According to r2SCAN with HSE06 band edges, Pd_Zr in ordered Hf0.5Zr0.5O2 (No. 2) (ordered alloy) (remark: less sure for a partly filled d or f shell; the host's gap may be too narrow) has a transition level above valence band (-2/-3) of 4.30 eV and a transition level below conduction band (-2/-3) of 1.08 eV.